Computed values

crystal  symmetry  system  method  result
Ti3Co4Al  P4/mmm  -  r2SCAN  a 4.177 Å; cell length c 5.897 Å
Ba2LaCu3O7  P4mm, #99  Cl_O center (site 3 of 4), substitution level 1/28  r2SCAN  a 3.990 Å; cell length c 11.55 Å; average bond length at the dopant site (2 nearest neighbors) 2.175 Å; relative variation of the volume per atom 2.799 %